At the optB86b-vdW level, BaFeCoAs2 (I-4m2) shows a density of states within about 0.2 eV of the Fermi level of 0.568 states/eV per atom.
At the r²SCAN level, the (010) face of Zr2TiNbN4 (C2/m) (film thickness 6.3 Å) shows a density of states within about 0.2 eV of the Fermi level of 0.489 states/eV per atom.
At the r2SCAN+D3(BJ) level, the (110) face of LiAg2Cd (Fm-3m) (film thickness 9.4 Å) (remark: doubtful) shows a density of states within about 0.2 eV of the Fermi level of 0.388 states/eV per atom.
According to PBE+D3(BJ), Si2CGe (R3m) has a density of states within about 0.2 eV of the Fermi level of 0.080 states/eV per atom.
According to GGA-PBE, the (110) face of body-centered cubic Li (film thickness 4.9 Å) has a density of states within about 0.2 eV of the Fermi level of 0.514 states/eV per atom.
At the r²SCAN level, the (110) surface of Nb2Cr2CN (P4mm) (6.4 Å film) (remark: doubtful) shows a density of states within about 0.2 eV of the Fermi level of 0.498 states/eV per atom.
According to r²SCAN, the (10-10) surface of NbSiC2 (P63mc) (13.7 Å film) has a density of states within about 0.2 eV of the Fermi level of 0.319 states/eV per atom.
At the GGA-PBE level, the (110) face of NbWCr2N2 (P4mm) (film thickness 8.5 Å) (remark: doubtful) shows a density of states within about 0.2 eV of the Fermi level of 0.658 states/eV per atom.